DFT results

Compound & Space group & Case & Functional & Remark & Result \\
\hline
2H-WSe2 (P63/mmc) with Ta on 3.12% of the W sites (5.0×10²⁰ cm⁻³) & - & bulk layered crystal, periodic array of neutral dopants, at the undoped r2SCAN+rVV10 lattice, no spin-orbit coupling & TASK on r2SCAN+rVV10 geometries & the same calculation in HSE06 missed its lab check; the sampled k-points may miss some valleys & optical mass m_opt with the acceptors replaced by host atoms and jellium at the same hole count 0.837 m0; unscreened plasma energy of the pristine host with as many holes and a uniform compensating background charge 0.911 eV \\
perovskite SrTiO3 with 2 Al substituting for Ti and 1 O vacancy per 8 formula units & - & lowest arrangement found, stress-free, space group Amm2, pseudocubic axes a ≤ b ≤ c & DFT (LDA) & not checked against measurements; the cell is polar, so this may be a frozen ferroelectric's response; omits the quantum motion that keeps real SrTiO3 non-polar; includes local shifts around the defects & ionic polarization P_ion (nominal charges) 1.3 μC/cm² \\
CO adsorbed on N-terminated ε-TaN(10-11) & - & - & rev-vdW-DF2 & - & change in zero-point energy upon adsorption 0.06 eV; Bader charge on the adsorbate (net) -1.41 e; adsorption-induced work function change at a coverage of one adsorbate per 1.12 nm² 0.25 eV; highest harmonic vibrational frequency of the adsorbate 1089 cm^-1 \\
InGaZnO4 in the amorphous phase & - & O atom (bonded to 1 In, 1 Ga and 1 Zn; 3.88 Å from the defect) at an O vacancy holding one H (charge +1; as H on metal; the missing O was bonded to 2 In, 1 Ga and 1 Zn; nearest metals In at 2.0 Å, Zn at 2.1 Å, Ga at 2.2 Å, In at 2.8 Å and Zn at 3.2 Å) & LAK on r2SCAN geometries & such values missed their lab check; a learned potential made the glass & ¹⁷O QCC (C_Q) 5.07 MHz \\
NH2 adlayer on the Al-terminated Al3Ta(110) surface & - & 1.4 nm² cell & RPBE//rev-vdW-DF2 & not checked against measurements; the surface itself rearranges; at best metastable in rev-vdW-DF2; may be far too high, as forms that rebuild the surface were set aside & average formation energy per adsorbate at a coverage of 15.8 nm⁻², relative to gas-phase NH3 and H2 0.28 eV \\
bare (110) face of W & - & one impact of a neutral 25 eV F atom, incident along the normal, on a line that passes 0.87 Å from W at the top and 0.84 Å from W 2.1 Å below the top, slab at 0 K & r2SCAN molecular dynamics & not checked against measurements; one trajectory, not a mean & kinetic energy Ek of F after scattering from the surface 17.71 eV; energy ratio E1/E0 of the scattered F projectile 70.8 %; angle of reflection θr of F relative to the normal 61 deg; total scattering angle of reflected F with respect to the incident beam direction 119 deg \\
the reaction Ta(CH3O)5(g) + 4 SiH3Cl(g) → TaSi2(s) + 2 SiCl2(g) + 5 CO(g) + 27/2 H2(g) & - & - & optB88-vdW//rev-vdW-DF2 & this method missed its lab check, putting depositions too far uphill & electronic energy change of the reaction, ΔE 12.94 eV; Gibbs free energy of reaction at 200 °C and 1 bar partial pressure of each gas 1.49 eV; Gibbs free energy of reaction at 300 °C and 1 bar partial pressure of each gas -0.44 eV; Gibbs free energy of reaction at 400 °C and 1 bar partial pressure of each gas -2.40 eV \\
F on O's site in amorphous In-Zn oxide (In:Zn = 2:1) & - & at an O site originally bonded to In at 2.09 Å, In at 2.22 Å, In at 2.25 Å, Zn at 2.47 Å & HSE06 (relaxed in HSE06) & a learned potential made the glass; not checked against measurements; one site in one model; includes a lasting rearrangement of the glass & V_O filling energy per ½F2 (charge 0 vacant, +1 occupied, εF at the CBM, negative if energy is released) -4.31 eV; V_O filling energy per ½F2 (charge +2 vacant, +1 occupied, εF at the CBM, negative if energy is released) -2.91 eV \\
zinc-blende ZnSe & F-43m & Zr on Zn's site & DFT-HSE06 & - & ZPL energy for hole capture by the +1 charge state 1.30 eV; reorganisation energy λ for hole capture by a centre of charge +1 0.34 eV; mean phonon energy of the q → q + 1 hole-capture transition with q = +1 25 meV; lower bound on the electron–phonon coupling strength (Huang–Rhys S) for hole capture at defect charge +1 13.4; classical hole capture barrier (q = +1) 0.70 eV; free-to-bound emission peak (radiative hole capture, initial q = +1) 0.97 eV \\
the gas-phase dissociative electron attachment e⁻ + MoO2(OMe) → MoO2 + OCH3⁻ & - & - & CCSD(T)//ωB97X-D3(BJ) & not checked against measurements; some of this molecule's thresholds have a large triples correction & thermodynamic threshold energy at 0 K 3.01 eV \\
Co→Rh substitution (Co in place of Rh) at the Σ3 (111)[1-10] symmetric tilt GB in CsCl-structure RhAl & - & one solute atom per 0.61 nm² & RPBE & not checked against measurements; the fracture surfaces are metastable & ΔW_sep per solute atom (Rice-Wang), solute at the most stable site of either fracture surface, negative for embrittlement -0.02 eV \\
Mg-doped GaN (P63mc, 2.08% of Ga sites substituted, 9.2×10²⁰ cm⁻³) & - & periodic array of neutral dopants, at the undoped r2SCAN lattice & DFT-r2SCAN & the same calculation in HSE06 missed its lab check & SOC-induced change in optical effective mass (undoped host, rigid bands, same hole concentration) 0.0 % \\
bare Cu(111) slab & - & reaction Ru(tmm)(CO)3 → Ru(tmm)(CO)2* + CO* (Ru(tmm)(CO)3 = tricarbonyl(trimethylenemethane)ruthenium) at a full inhibitor layer of butylamine (bound by BuNH2 → C4H10N* + ½ H2; 6.1 per nm²), 1.48 nm² cell, gas at 10 Pa & transition-state theory on rev-vdW-DF2//r2SCAN+rVV10 & not checked against measurements; a surface atom is drawn up, over an unknown barrier; from a constrained structure, not a true saddle; the final products' energy is unknown; with estimated vibrations & log10(net TOF / s⁻¹) at 150 °C, without competing reactions -56.3; log10(net TOF / s⁻¹) at 250 °C, without competing reactions -45.7; log10(net TOF / s⁻¹) at 350 °C, without competing reactions -38.4 \\
reaction Ru(cyclo[CCHCHCHCH])(Cp)* → Ru(Cp)* + cyclo[CCHCHCHCH]* on Ru/Si-terminated CsCl-type RuSi(110) & - & - & harmonic transition-state theory on r2SCAN+rVV10//rev-vdW-DF2 & the same calculation in rev-vdW-DF2 missed its lab check on barriers; the saddle has no imaginary mode on a rigid slab; the barrier may be too low, as DFT didn't follow the whole path & log10 of the rate constant of the forward reaction in s⁻¹ at 200 °C 1.3; log10 of the rate constant of the forward reaction in s⁻¹ at 300 °C 3.4; log10 of the rate constant of the forward reaction in s⁻¹ at 400 °C 4.8; base-10 logarithm of the per-site reverse rate constant in s⁻¹ at 300 °C and unit coverages 6.0 \\
breakdown of Si(CH3)(CHCH2) already adsorbed on Al-terminated θ-CuAl2(001) into co-products SiCH3* and CH2CH* & - & - & rev-vdW-DF2 & - & length of the breaking C-Si bond in the transition state 2.45 angstrom; rigid-slab imaginary frequency at the first-order saddle point, given as a positive number 96 cm^-1; net Bader charge on the adsorbate in the activated complex -2.40 e; ΔZPE‡ (forward) -0.05 eV \\
Si(100)-(2×1) with 0.5 ML OH and 0.5 ML H (one of each on every dimer, OH all on one side of the row) & - & band of the antisymmetric deformation of CH3 bonded to C (mixed with the scissor of CH2 bonded to C and N; antisymmetric deformation of CH3 bonded to N; 7 modes per cell) at the reacting site after the step O-H* + Hf(NEtMe)4 → O-Hf(NEtMe)3* + HNEtMe, 1.2 nm² cell & r2SCAN+rVV10 & the product may have lower forms & intensity-weighted harmonic frequency ΣI_iω_i/ΣI_i 1473 cm^-1; harmonic vibrational frequency upon H-to-D isotopic substitution 1059 cm^-1 \\
Zn-Si co-doped wurtzite AlN with 8.33% Zn and 8.33% Si on the cation sites & - & (0001) film at +1% biaxial strain, one quasi-random Al40Zn4Si4N48 cell, uniform polarization reversal through the layered hexagonal structure & r2SCAN+rVV10 & - & mean anion displacement between the two polarization states, relative to the cations 1.156 angstrom; effective charge per anion over the polarization reversal path -3.00 e \\
(10-14) surface of NiCl2 with one extra NiCl2 unit & - & added Ni atom (originally bonded to 4 Cl) carrying 1 py (py = pyridine), 1.44 nm² cell & r2SCAN+rVV10 & - & Bader atomic charge of Ni 1.11 e; sum of the Bader charges of the ligands 0.16 e; Δz(Ni), outward positive 0.65 angstrom; shortest bond distance from the Ni atom to the surface 2.20 angstrom; remaining surface coordination of the Ni atom, ligands excluded 3 \\
gaseous RhCp(thf)⁻ & - & quartet, in loosely held pieces, anion of: (cyclopentadienyl)(tetrahydrofuran)rhodium & ωB97X-D3(BJ) & a ground state's spin is unsure & Rh-C distance (min.) 2.332 angstrom; d(Rh–O) 5.690 angstrom \\
gas-phase ion-pair formation e⁻ + Nb(NtBu)F3 → NbF3⁻ + NtBu⁺ (rearranged) + e⁻ & - & - & ωB97M-V//ωB97X-D3(BJ) & not checked against measurements; a ground state's spin is unsure & thermodynamic threshold energy at 0 K 10.45 eV \\
In-Ga-Zn oxide (amorphous, 1:4:1 metal atomic ratio) & - & O atom (bonded to 2 Ga and 1 Zn at 1.84 to 1.91 Å), defect-free, quenched sample 1 & HSE06 on r2SCAN geometries & such values missed their lab check; a learned potential made the glass & ¹⁷O QCC (C_Q) 5.25 MHz \\
gas-phase dissociative ionization e⁻ + AlH2(iPr) → AlH2 + iPr⁺ + 2 e⁻ & - & - & CCSD(T)//ωB97X-D3(BJ) & not checked against measurements & thermodynamic threshold energy at 0 K 10.46 eV \\
C2H5* dissociation into CH3* and CH2* on the Al/Co-terminated CoAl(110) surface & - & - & harmonic transition-state theory on optB88-vdW//rev-vdW-DF2 & the same calculation in rev-vdW-DF2 missed its lab check on barriers & log10 of the rate constant of the forward reaction in s⁻¹ at 200 °C 1.1; log10 of the rate constant of the forward reaction in s⁻¹ at 300 °C 3.2; log10 of the rate constant of the forward reaction in s⁻¹ at 400 °C 4.6; base-10 logarithm of the per-site reverse rate constant in s⁻¹ at 300 °C and unit coverages 2.8 \\
the gas-phase reaction RuO4 + SiH3NHSiH3 → RuO3(N(SiH3)2)(OH) & - & second reactant: a molecular model of an imide bridge; surface modeled: silicon nitride & ωB97M-V//ωB97X-D3(BJ) & spin-contaminated & Eckart κ(T) for the highest transition state at T = 100 °C 4.1; Eckart κ(T) for the highest transition state at T = 200 °C 2.4; Eckart κ(T) for the highest transition state at T = 300 °C 1.8; Eckart κ(T) for the highest transition state at T = 400 °C 1.5 \\
reaction H2* + Cl* → HCl* + H* on Si-terminated C54-TiSi2(111) & - & - & RPBE//rev-vdW-DF2 & DFT didn't follow the whole path & activation energy Ea (reference: reactants adsorbed separately) 0.95 eV \\
In-Ga-Zn oxide (amorphous, 5:1:3 metal atomic ratio) & - & O atom (bonded to 3 In at 2.06 to 2.08 Å), defect-free, quenched sample 3 & LAK on r2SCAN geometries & such values missed their lab check; a learned potential made the glass & ¹⁷O QCC (C_Q) 4.35 MHz \\
neutral Sr atom interacting with a neutral Tl atom in vacuum & - & lowest electronic state found, head-on collision, by centre-of-mass energy & scalar-relativistic CCSD(T) & not checked against measurements; lacks spin-orbit coupling, which matters here & r_min(E = 1 eV) 2.595 angstrom; r_min(E = 3 eV) 2.282 angstrom; r_min(E = 10 eV) 1.920 angstrom; r_min(E = 30 eV) 1.587 angstrom; r_min(E = 100 eV) 1.249 angstrom \\
neutral Mn atom interacting with a neutral Pt atom in vacuum & - & lowest electronic state found, head-on collision, by centre-of-mass energy & scalar-relativistic LDA & not checked against measurements & r_min(E = 300 eV) 0.856 angstrom; r_min(E = 1000 eV) 0.645 angstrom; r_min(E = 3000 eV) 0.4668 angstrom \\
gaseous SnFI3 & - & name: fluorotriiodotin & CCSD(T)//ωB97X-D3(BJ) & not checked against measurements & vertical ionization energy 9.87 eV; adiabatic ionization energy 9.58 eV; adiabatic electron affinity 2.69 eV \\
wurtzite beryllium oxide & P63mc & Zn on the Be site (Zn_Be), neutral, averaged over directions & r2SCAN + T-matrix and Boltzmann transport & this method missed its lab check & critical defect density nc for a 10% loss of lattice thermal conductivity (LTC) at 300 K 7.1e+18 per cm³; critical defect density nc for a 50% loss of lattice thermal conductivity (LTC) at 300 K 9.2e+19 per cm³ \\
cubic GaN (gallium nitride) & F-43m & glide on (111) with slip vector 1/2[1-10], in the glide set & DFT-r2SCAN & - & Burgers vector magnitude of the slip 3.181 angstrom \\
the reaction cyclo[CH2CH2CH2CHCH]* → cyclo[CH2CH2CHCHCH]* + H* on Si-terminated PtSi(011) (axes b < a < c) & - & - & rev-vdW-DF2 & not checked against measurements & ΔE_rxn (species adsorbed separately) -0.07 eV \\